Calculated properties

When Sr₈CoBi₃N₃ [P4/mmm] is calculated with r2SCAN+rVV10 (remark: the magnetic order is undecided), the net magnetic moment is 0.20 μB/atom. We ran r2SCAN+rVV10 on FeAlSb [P4/mbm] and found that its formation energy is 0.02 eV/atom. We ran r2SCAN on DyMn₃Co₂ [Cmmm] (remark: 4f levels left out) and found that its calculated band gap is 0.00 eV. When B₆S [R3̄m] is calculated with HSE06, the calculated least direct gap is 2.95 eV. We ran r2SCAN on CuScGaPN₄ [I4̄] and found that its shear modulus is 68 GPa and its Young's modulus is 181 GPa. When a Co₂Mn₃SiO₁₀(OH)₂(301) slab [P2/m] is calculated with r2SCAN+rVV10, the surface energy is 1.60 J/m2. When Ti15MnC8 [R3m] (double counting: fixed, bands: r2scan, kelvin: 600) is calculated with r2SCAN+DMFT at 600 K with a fixed double counting, the magnetic ions' share of the states at the poorer edge of the gap by DMFT, taken as 0 if there is no gap or a wide band sets it is 0.00 %. We ran r2SCAN on YZrO₂N [Ibca] and found that its volume is 14.0 Å³/atom. We ran r2SCAN+U on Mg₂MnVO₄ [Pmma] and found that its largest atomic moment is 4.14 μB, its magnetisation is 0.00 T and its lead of parallel spins over the best other order is -150.1 meV per magnetic atom. When Li₅N [Pmmm] is calculated with r2SCAN, the formation energy is -0.28 eV/atom. When MnInAl₂ [I4/mmm] is calculated with r2SCAN, the formation energy is 0.00 eV/atom. When AlPO₄ [I4̄] is calculated with r2SCAN, the density is 2.19 g/cm³, the energy above competing phases is 7 meV/atom and the cohesive energy is 5.91 eV/atom. As measured, AlPO4 (phase not stated) has a density of 2566 kg/m³ (298 K).